Task: estimate the r²SCAN result for an O atom (bonded to 3 In and 1 Zn at 2.00 to 2.35 Å) in amorphous InGaZnO4 (melt-quench model no. 2, without defects) (remark: such values missed their lab check; a learned potential made the glass).
Answer: quadrupole coupling C_Q of ¹⁷O -1.76 MHz and field-gradient asymmetry η 0.07